| formula | system | method | remark | isotropic component of the ¹⁸³W hyperfine interaction [MHz] |
|---|---|---|---|---|
| 4H-carborundum | W-on-Si substitution, 4H polytype, charge -1, spin 3/2, on the hexagonal site of Si, about C3v symmetry, nucleus: W with 4 C at 2.03 to 2.09 Å, part of the defect and with the most spin | hybrid DFT (HSE06) | transition-metal guests' couplings missed their lab check; much of the isotropic part may be the PAW potential's error; the PAW potential made test molecules' isotropic parts too large; the orbital term is left out, and may be large; the isotropic part lacks core polarization; in a test radical the isotropic part was over 25% off the all-electron value | -61.1 |